Simulation summary

- intermetallic V<sub>6</sub>IrSn (Pm-3): r²SCAN electrons per atom (filled shells, V 3d) 4.0, band centre from the Fermi level (filled shells, V 3d) -1.72 eV, electrons per atom (filled shells, Ir 5d) 7.8, band centre from the Fermi level (filled shells, Ir 5d) -3.86 eV, electrons per atom (filled shells, Sn 5s) 1.3, band centre from the Fermi level (filled shells, Sn 5s) -8.95 eV
- rhodium zinc arsenide (Rh<sub>4</sub>Zn<sub>3</sub>As) (P4/mmm): r²SCAN electrons per atom (filled shells, Rh 4d) 8.6, band centre from the Fermi level (filled shells, Rh 4d) -2.72 eV, electrons per atom (filled shells, Zn 3d) 10, band centre from the Fermi level (filled shells, Zn 3d) -7.40 eV, electrons per atom (filled shells, As 4s) 1.6, band centre from the Fermi level (filled shells, As 4s) -12.88 eV
- EuCu(CO3)2 (C2/c): r2SCAN+U electrons per atom (filled shells, Eu 5d) 1.0, band centre from the Fermi level (filled shells, Eu 5d) -5.73 eV, electrons per atom (filled shells, Eu 4f) 6.5, band centre from the Fermi level (filled shells, Eu 4f) -0.79 eV, electrons per atom (filled shells, Cu 3d) 9.6, band centre from the Fermi level (filled shells, Cu 3d) -2.74 eV
- intermetallic BaAgAu<sub>2</sub>Zn (I-4m2): r²SCAN electrons per atom (filled shells, Zn 3d) 10, band centre from the Fermi level (filled shells, Zn 3d) -7.45 eV
- Ba2MgAu3Ga4 (P-4m2): r²SCAN electrons per atom (filled shells, Ba 5p) 6.0, band centre from the Fermi level (filled shells, Ba 5p) -13.41 eV, electrons per atom (filled shells, Au 5d) 9.6, band centre from the Fermi level (filled shells, Au 5d) -4.82 eV, electrons per atom (filled shells, Ga 4s) 1.5, band centre from the Fermi level (filled shells, Ga 4s) -5.98 eV
- lanthanum nickel germanide (LaNi<sub>5</sub>Ge<sub>2</sub>) (Immm): r²SCAN electrons per atom (filled shells, La 5d) 2.4, band centre from the Fermi level (filled shells, La 5d) -2.76 eV, electrons per atom (filled shells, La 4f) 0.2, band centre from the Fermi level (filled shells, La 4f) -1.93 eV, electrons per atom (filled shells, Ni 3d) 8.9, band centre from the Fermi level (filled shells, Ni 3d) -1.98 eV
- radium gadolinium iron oxide (RaGdFe<sub>2</sub>O<sub>5</sub>) (P4/mmm): r2SCAN+U electrons per atom (filled shells, O 2p) 5.2, band centre from the valence band top (filled shells, O 2p) -3.96 eV
- La<sub>3</sub>GeTe<sub>2</sub> (C2/c): r2SCAN+rVV10 electrons per atom (filled shells, La 5d) 2.1, electrons per atom (filled shells, La 4f) 0.2, band centre from the Fermi level (filled shells, La 4f) -2.02 eV, electrons per atom (filled shells, Ge 4s) 1.4, band centre from the Fermi level (filled shells, Ge 4s) -7.71 eV, electrons per atom (filled shells, Ge 4p) 3.1